According to PBE0-D3(BJ) on r2SCAN+rVV10 geometries, one H2 molecule in SiO2 glass (at the bottleneck of one simulation cell, within a ring of 6 Si and 6 O, centered 2.3 Å from the nearest atom of the unperturbed glass, shortest contact H···O 2.42 Å) (remark: not checked against measurements; a learned potential made the glass) has an activation energy of permeability (peak of the lowest-barrier path across the glass, gas-phase reference) of 0.24 eV and a diffusion barrier (highest point on the lowest-barrier path through the glass, relative to the lowest-energy site) of 0.40 eV.
At the r2SCAN on r2SCAN+rVV10 geometries level, one NH3 molecule in Si4O5N2 glass (remark: not checked against measurements; a learned potential made the glass; in some cells a lower path may be missing, or one of the path's saddles is unconfirmed, so the barrier may be too low) shows an energy barrier for permeation from the gas phase to the highest saddle point on the most favourable path through the glass, median across 5 simulation cells of 1.19 eV and an activation energy for diffusion, from the most stable site to the top of the easiest path through the glass (median of 5 cells) of 2.10 eV.
At the PBE0-D3(BJ) on r2SCAN+rVV10 geometries level, one Kr atom in carbon-doped oxide (SiCOH) with two CH3 for every three Si (amorphous Si27C18O45H54 model) (remark: not checked against measurements; the glass is a bond-switching model; in some cells one of the path's saddles is unconfirmed, so the barrier may be too low) shows an energy barrier for permeation from the gas phase to the highest saddle point on the most favourable path through the glass, median across 5 simulation cells of 0.27 eV and an activation energy for diffusion, from the most stable site to the top of the easiest path through the glass (median of 5 cells) of 0.52 eV.